(1 0 1) Ni₃GaGe₂Si₃ surface (space group Imm2), sites: 2 by the study of adsorption in the RPA (on RPBE's orbitals and structures) => RPA energy of H at the top site relative to its most stable non-top site -0.22 eV, RPA energy of atop CO relative to its most stable non-atop site -0.17 eV
NbPtAl (space group P63/mmc), (10-12) surface by r²SCAN => γ_surf 1.8 J/m^2
V2W3O14 (space group Cm) by DD-RSH-CAM with spin-orbit coupling => computed band gap E_g 3.6 eV
(0001) MgTiO₂ surface (space group P6₃/mmc) by r²SCAN => γ_surf 2.2 J/m^2
ScFeP (space group Pnma), compare: mixture by RPBE against the same mixture relaxed again => RPBE formation energy with respect to the mixture of competing phases -5 meV/atom
Cs₂Ge₂Se₅ (space group P4̄3m) by r2SCAN+rVV10 => bulk modulus B 15 GPa
Y₂ZrC₂ (space group P3̄m1) by r2SCAN+rVV10 => heat of formation -0.6 eV/atom
FrMgSb (space group P6₃/mmc) by r²SCAN => shear elastic modulus 14 GPa, E-modulus 34 GPa
BaSr₂(O₂)₃ (space group P1̄) by r²SCAN => STH binding energy 1.16 eV, single-particle level of the hole polaron measured from the VBM 2.55 eV
(1 0 0) NbOBr₃ surface (space group P4̄2₁m) by r2SCAN+rVV10 => γ_surf 0.1 J/m^2
(0 0 1) SmTc₂Si₂ surface (space group I4/mmm), same facet, different termination by r²SCAN => WF 2.5 eV
CaHf₂GeO₇ (space group Cmcm), interstitial Cl atom (Clᵢ) by the study of a defect (r2SCAN, against HSE06's band edges) => defect formation energy for a midgap Fermi level, minimized over the allowed atomic chemical potentials 6.01 eV, E_f(Cl_i) at E_F = E_VBM + E_g/2 with μ_Cl at its elemental value 4.81 eV
Na₅Nd₄Cu(BO₃)₆ (space group Cm) by r²SCAN (remark: 4f moments left out) => net magnetic moment μ 0.0 μB/atom
CaNi3O6 (space group P63/m) by r2SCAN+U => ρ_calc 4.44 g/cm^3, E_compound − E_competing phases 11 meV/atom
Zr3AlSi5 (space group Cmcm) by r²SCAN => bulk modulus B 127 GPa
LuZrSn (space group P4/nmm) by r²SCAN => shear elastic modulus 40 GPa, E-modulus 104 GPa
Ac₃AuSiSe₇ (space group P6₃) by r2SCAN+rVV10 => cell volume per atom 28 A^3/atom
(1 0 0) Ca₂₄HgSn₃O₃₂ surface (space group Pm3̄m) by r²SCAN => γ_surf 0.7 J/m^2
(0 1 0) Nb₁₁Mo₆ReO₄₈ surface (space group P1) by r²SCAN => γ_surf 0.5 J/m^2
KB5C (space group P4mm), interstitial H by the study of a defect (r2SCAN+rVV10, against HSE06's band edges) => defect formation energy for a midgap Fermi level, minimized over the allowed atomic chemical potentials 2.24 eV, ΔE_form(H_i, q = +1) at the VBM 1.44 eV
sulvanite Cu3VS4 (space group P-43m) by r²SCAN => ρ_calc 3.95 g/cm^3, E_compound − E_competing phases -122 meV/atom, cohesive energy E_c 4.24 eV/atom [observed: density = 4 g/cm³ (sulvanite, specific gravity, natural mineral)]
W₂OsRh₃ (space group Pmn2₁) by r²SCAN => heat of formation -0.2 eV/atom
Ag₂Au₄Ga₃Al₃O₁₂ (space group C2/m), NSP calculation by HSE => computed band gap E_g 1.9 eV
PdSiO₃ (space group Pmma) by HSE06+D3 => heat of formation -1.8 eV/atom